Simulation summary

- monoclinic HfO<sub>2</sub> (No. 14), Al<sub>Hf</sub>–Al<sub>Hf</sub> complex, μ<sub>tot</sub>(q = +1) = 1 μB, μ<sub>tot</sub>(q = 0) = 0 μB: DD-r2SCAN (remark: the same atoms are lower as another defect; the host also self-traps holes; from an extrapolated curve; such barriers missed their lab check, and real ones can be far lower) hole capture barrier E<sub>b</sub> (classical, CCD, initial charge state q = 0) 0.00 eV, Marcus activation energy for hole capture by the defect in charge state 0 0.00 eV
- lone Ti ad-atom on W(211): r2SCAN+rVV10 (remark: this method missed its lab check on barriers; the program warned about an electronic state; the slab's magnetism may be an artefact) minimum activation energy for surface diffusion by hopping 0.559 eV, activation energy for adatom hopping in the second easiest direction 2.277 eV, E<sub>exch</sub>, barrier for swapping with a top-layer atom 2.251 eV
- adsorbate-free Ru (0001) facet, C atom (bonded to H, O and 2 C; one of 4 alike) of intact adsorbed Ti(OiPr)4, 0.63 nm⁻² coverage: r2SCAN+rVV10 interatomic distance between bonded C and H atoms 1.12 angstrom, interatomic distance between bonded C and O atoms 1.43 angstrom, interatomic distance between bonded C atoms 1.51 angstrom, vertical offset Δz from the highest non-H atom of the pre-adsorption surface 2.8 angstrom
- alpha-Al<sub>2</sub>O<sub>3</sub>, H<sub>i</sub>–C<sub>O</sub> complex, μ<sub>tot</sub>(q = -2) = 1 μB, μ<sub>tot</sub>(q = -3) = 0 μB: HSE06 (remark: one charge is never the lowest (negative U); the pair isn't bound at some charges; such values missed their lab check) energy released on relaxing charge state -2 from the equilibrium geometry of charge state -3 to its own 2.25 eV, Huang-Rhys parameter for charge state -2, from the relaxed geometry of charge state -3 40, effective mode energy in charge state -2, one-dimensional -2/-3 configuration coordinate 51 meV, energy released on relaxing charge state -3 from the equilibrium geometry of charge state -2 to its own 2.42 eV, Huang-Rhys parameter for charge state -3, from the relaxed geometry of charge state -2 43, effective mode energy in charge state -3, one-dimensional -2/-3 configuration coordinate 51 meV
- β-N<sub>4</sub>Si<sub>3</sub>, P<sub>Si</sub>–Hf<sub>Si</sub> complex, charge 0, spin 1/2, about C1 symmetry, nucleus: Si with 4 N at 1.66 to 1.74 Å, 3.05 Å from the atom with the most spin: DD-PBE0 on HSE06 geometries (remark: this charge is never the stable one) local spin population from Voronoi analysis 0.010 electrons
- tantalum carbide TaC (No. 225), randomly distributed substitutional Mo on Ta sites, mean over directions with stationary atoms, defect-to-lattice-site ratio 12.0:100, or 24% of the tantalum positions: r2SCAN + Kubo-Greenwood on PBEsol geometries residual resistivity ρ<sub>0</sub> 74.0 μΩ cm, specific residual resistivity of the defects ρ<sub>0</sub>/c 6.2 μΩ cm per % of sites
- BaF2 (Fm-3m), cleavage on the (100) plane, fluorite-type structure, a cut that shares one atomic plane's atoms between the two sides, with F outermost on both sides: r2SCAN (remark: this cut was chosen for its relaxed work, and a flat one may break fewer bonds; on a k-mesh that may miss the band edges) calculated band gap at large rigid separation 4.97 eV
- interstitial O atom close to the interface between SiO<sub>2</sub> and 4H-SiC(1-100), 0.1 Å into the amorphous SiO2 from interface 2, bonded to 1 C + 2 Si at charge +2, bonded to 2 Si at charge -2, Fermi level at the VBM of 4H-SiC, against O2 molecules: HSE06 (remark: one site in one model; its rebonding leaves an atom further out short of a bond; its depth differs with its charge; not checked against measurements) formation energy of the defect with charge q = -1 2.12 eV, formation energy of the defect with charge q = -2 4.28 eV
- hydroxylated SnO<sub>2</sub>(110) surface of rutile carrying 4.7 terminal plus 4.7 bridging OH per nm², adsorbed product of the step OH* + HCOOH → O2CH* + H2O, 0.78 nm⁻² coverage: r2SCAN on r2SCAN+rVV10 geometries (remark: the product may have lower forms) ΔE<sub>vac</sub> (adsorbate-covered minus adsorbate-free surface) 0.01 eV
- inverse spinel O<sub>4</sub>SnZn<sub>2</sub> (No. 91), point defect F<sub>i</sub>: HSE06 (remark: a lower state may be missing; the guest may have taken a host atom's site; this method missed its lab check) max. stable charge state q 2 e
- platinum interstitial in amorphous InGaZnO<sub>4</sub>, q = +2 e, averaged over the simulation cells: PBEsol on r2SCAN geometries (remark: not checked against measurements; a learned potential made the glass) barrier to diffuse 10 Å from its lowest-energy site 3.09 eV
- ordered In<sub>0.25</sub>Al<sub>0.75</sub>P (No. 215), point defect Pt<sub>i</sub>, atomically ordered alloy: DD-RSH-CAM (remark: a lower state may be missing; spin-orbit coupling matters here, and is left out; less sure for a partly filled d or f shell; a charge may not be stable; this method missed its lab check) transition level ε(2+/+) measured from the VBM 0.14 eV, transition level ε(2+/+) measured down from the CBM 2.41 eV